According to RPBE on rescaled r2SCAN geometries, the V_Ti–S complex in titanium disilicide (TiSi₂) in Cmcm (S coordinated by 8 Si) (remark: not checked against measurements) has a ZPE-uncorrected E_bind(S_i–vacancy) with attraction taken as positive of 2.86 eV and a vacancy trap binding energy for the sulfur interstitial (attraction positive, r2SCAN ZPVE included) of 2.89 eV.
At the r2SCAN+rVV10 on rescaled r2SCAN geometries level, the V_Si–S complex in iridium monosilicide (IrSi) in Pnma (S coordinated by 6 Ir and 2 Si) (remark: not checked against measurements) shows a ZPE-uncorrected E_bind(S_i–vacancy) with attraction taken as positive of 4.70 eV and a vacancy trap binding energy for the sulfur interstitial (attraction positive, r2SCAN ZPVE included) of 4.73 eV.
At the r²SCAN level, the V_Si–S complex in rhodium silicide (RhSi) in Pnma (S coordinated by 6 Rh and 2 Si) (remark: not checked against measurements) shows a ZPE-uncorrected E_bind(S_i–vacancy) with attraction taken as positive of 5.34 eV and a binding energy E_b between the vacancy and the S interstitial (zero-point vibrations included, positive if binding is favourable) of 5.36 eV.
According to r2SCAN+rVV10 on rescaled r2SCAN geometries, the V_Zr–S complex in zirconium disilicide (ZrSi₂) in Cmcm (2 Si and 5 Zr around the S atom, Si of the host moved out of lattice position) (remark: not checked against measurements) has a ZPE-uncorrected E_bind(S_i–vacancy) with attraction taken as positive of 2.43 eV and a vacancy trap binding energy for the sulfur interstitial (attraction positive, r2SCAN ZPVE included) of 2.43 eV.
According to PBEsol on rescaled r2SCAN geometries, the V_N–S complex in dititanium nitride (Ti₂N) in P4₂/mnm (S coordinated by 6 Ti) (remark: not checked against measurements; the lowest interstitial has a host atom off its site, which may take a high barrier to reach; in the undisturbed crystal it would dissolve less, bind to vacancies more strongly and perhaps move faster) has a ZPE-uncorrected E_bind(S_i–vacancy) with attraction taken as positive of 2.02 eV and a vacancy trap binding energy for the sulfur interstitial (attraction positive, r2SCAN ZPVE included) of 2.02 eV.
At the r2SCAN on rescaled RPBE geometries level, the S–vacancy complex in nickel (Ni) in Fm3̄m (FM, S coordinated by 12 Ni) (remark: not checked against measurements; this functional tends to overestimate metals' moments) shows a ZPE-uncorrected E_bind(S_i–vacancy) with attraction taken as positive of 3.40 eV and an E_bind of the S interstitial to the vacancy (positive if bound, ZPVE calculated with RPBE) of 3.46 eV.
At the PBEsol on rescaled r2SCAN geometries level, the V_Mo–S complex in trimolybdenum silicide (Mo₃Si) in Pm3̄n (S coordinated by 6 Mo and 3 Si) (remark: not checked against measurements) shows a ZPE-uncorrected E_bind(S_i–vacancy) with attraction taken as positive of 5.99 eV and a vacancy trap binding energy for the sulfur interstitial (attraction positive, r2SCAN ZPVE included) of 6.02 eV.